Ca4N2Se (Cmcm, #63) | PET-OMat-S (machine-learned potential) | formation enthalpy: -1.16 eV per atom
Pd3Na2O4 (Immm, #71), +2% axial strain in the [001] direction | HSE | calculated VBM–CBM gap: 1.88 eV